the gas-phase dissociation In(CH2Ph)Cl2 → InCl2 + CH2Ph by PBE0-D3(BJ)//ωB97X-D3(BJ) (remark: not checked against measurements) => energy required to break the bond at T = 0 K 2.04 eV
the gas-phase dissociation GaHBr → GaBr + H by CCSD(T)//ωB97X-D3(BJ) (remark: not checked against measurements) => energy required to break the bond at T = 0 K 0.96 eV
gas-phase dissociation Zr(NMe2)2(OH) → Zr(NMe2)(OH) + NMe2 by PBE0-D3(BJ)//ωB97X-D3(BJ) (remark: not checked against measurements; a ground state's spin is unsure) => energy required to break the bond at T = 0 K 3.91 eV
gas-phase dissociation Cu(nacnac)(PH3) → Cu(nacnac) + PH3, nacnac: N,N'-dimethyl-2,4-pentanediiminato by B2GP-PLYP-D3(BJ)//ωB97X-D3(BJ) (remark: not checked against measurements) => energy required to break the bond at T = 0 K 1.22 eV
gas-phase dissociation BHMe2 → BMe2 + H by PBE0-D3(BJ)//ωB97X-D3(BJ) (remark: not checked against measurements) => energy required to break the bond at T = 0 K 4.22 eV
gas-phase dissociation HMe-amd → CH3NC(CH3)NH + CH3, parent molecule: N,N'-dimethylacetamidine by ωB97M-V//ωB97X-D3(BJ) (remark: not checked against measurements) => energy required to break the bond at T = 0 K 3.36 eV
gas-phase dissociation InMe(hfac) → In(hfac) + CH3, hfac: hexafluoroacetylacetonato by B2GP-PLYP-D3(BJ)//ωB97X-D3(BJ) (remark: not checked against measurements) => energy required to break the bond at T = 0 K 0.55 eV
gas-phase dissociation SeEt2 → SeEt + C2H5 by B2GP-PLYP-D3(BJ)//ωB97X-D3(BJ) (remark: not checked against measurements) => energy required to break the bond at T = 0 K 2.52 eV
gas-phase dissociation Ge(tBu)Cl3 → GeCl3 + tBu by r²SCAN-D4//ωB97X-D3(BJ) (remark: not checked against measurements) => energy required to break the bond at T = 0 K 2.77 eV
gas-phase dissociation HfCl(OEt) → Hf(OEt) + Cl by ωB97M-V//ωB97X-D3(BJ) (remark: not checked against measurements; the spin-orbit correction may lower a closed shell slightly too much) => energy required to break the bond at T = 0 K 5.25 eV
the gas-phase dissociation nPrOH → nPr + OH, parent molecule: 1-propanol by r²SCAN-D4//ωB97X-D3(BJ) (remark: not checked against measurements) => energy required to break the bond at T = 0 K 3.69 eV
the gas-phase dissociation MoO(OMe)2 → Mo(OMe)2 + O by ωB97M-V//ωB97X-D3(BJ) (remark: not checked against measurements; a ground state's spin is unsure) => energy required to break the bond at T = 0 K 6.65 eV
splitting of a free GeHI molecule into neutral GeH and I fragments by r²SCAN-D4//ωB97X-D3(BJ) (remark: not checked against measurements) => energy required to break the bond at T = 0 K 2.88 eV
gas-phase dissociation NiCl2(OMe2) → NiCl(OMe2) + Cl by PBE0-D3(BJ)//ωB97X-D3(BJ) (remark: not checked against measurements) => energy required to break the bond at T = 0 K 3.40 eV
the gas-phase dissociation InCpMe2 → InMe2 + Cp by PBE0-D3(BJ)//ωB97X-D3(BJ) (remark: not checked against measurements) => energy required to break the bond at T = 0 K 2.52 eV
gas-phase dissociation In(allyl)Me → InMe + allyl by PBE0-D3(BJ)//ωB97X-D3(BJ) (remark: not checked against measurements) => energy required to break the bond at T = 0 K 0.54 eV
loss of PF3 from RhH(PF3)3 to give RhH(PF3)2 in the gas phase by ωB97M-V//ωB97X-D3(BJ) (remark: not checked against measurements) => energy required to break the bond at T = 0 K 1.66 eV
gas-phase dissociation SiI(OMe) → SiI + OCH3 by ωB97M-V//ωB97X-D3(BJ) (remark: not checked against measurements) => energy required to break the bond at T = 0 K 4.70 eV
splitting of a free CH2Br2 molecule into neutral CHBr2 and H fragments by ωB97M-V//ωB97X-D3(BJ) (remark: not checked against measurements) => energy required to break the bond at T = 0 K 4.13 eV
splitting of a free PFCl molecule into neutral PF and Cl fragments by r²SCAN-D4//ωB97X-D3(BJ) (remark: not checked against measurements) => energy required to break the bond at T = 0 K 3.58 eV
the gas-phase dissociation TiCl3(StBu) → TiCl3 + StBu by B2GP-PLYP-D3(BJ)//ωB97X-D3(BJ) (remark: not checked against measurements) => energy required to break the bond at T = 0 K 3.06 eV
splitting of a free NbO(NH2) molecule into neutral Nb(NH2) and O fragments by r²SCAN-D4//ωB97X-D3(BJ) (remark: not checked against measurements) => energy required to break the bond at T = 0 K 7.32 eV
the gas-phase dissociation CoF(CO)2 → Co(CO)2 + F by B2GP-PLYP-D3(BJ)//ωB97X-D3(BJ) (remark: not checked against measurements; the double hybrid and the other functionals disagree; spin-contaminated) => energy required to break the bond at T = 0 K 3.55 eV
splitting of a free HfCl4(CO) molecule into neutral HfCl3(CO) and Cl fragments by ωB97M-V//ωB97X-D3(BJ) (remark: not checked against measurements) => energy required to break the bond at T = 0 K 4.71 eV
the gas-phase dissociation SnMe2Et → SnMe2 + C2H5 by CCSD(T)//ωB97X-D3(BJ) (remark: not checked against measurements) => energy required to break the bond at T = 0 K 1.49 eV
splitting of a free ZrCl3(NSi2H6) molecule into neutral ZrCl2(NSi2H6) and Cl fragments by B2GP-PLYP-D3(BJ)//ωB97X-D3(BJ) (remark: not checked against measurements) => energy required to break the bond at T = 0 K 5.06 eV
loss of NC4H8 from InCl2(NC4H8) to give InCl2 in the gas phase, ligand: pyrrolidino by r²SCAN-D4//ωB97X-D3(BJ) (remark: not checked against measurements) => energy required to break the bond at T = 0 K 2.02 eV
the gas-phase dissociation In(O)Me → InO + CH3 by B2GP-PLYP-D3(BJ)//ωB97X-D3(BJ) (remark: not checked against measurements) => energy required to break the bond at T = 0 K 2.33 eV
splitting of a free SiHFBrI molecule into neutral SiFBrI and H fragments by r²SCAN-D4//ωB97X-D3(BJ) (remark: not checked against measurements) => energy required to break the bond at T = 0 K 3.59 eV
loss of O2CH from Ir(O2CH)2 to give Ir(O2CH) in the gas phase by B2GP-PLYP-D3(BJ)//ωB97X-D3(BJ) (remark: not checked against measurements; a ground state's spin is unsure) => energy required to break the bond at T = 0 K 5.19 eV
loss of NH3 from SnF4(NH3) to give SnF4 in the gas phase by ωB97M-V//ωB97X-D3(BJ) (remark: not checked against measurements) => energy required to break the bond at T = 0 K 1.18 eV
splitting of a free GeCl2Br molecule into neutral GeCl2 and Br fragments by CCSD(T)//ωB97X-D3(BJ) (remark: not checked against measurements) => energy required to break the bond at T = 0 K 1.32 eV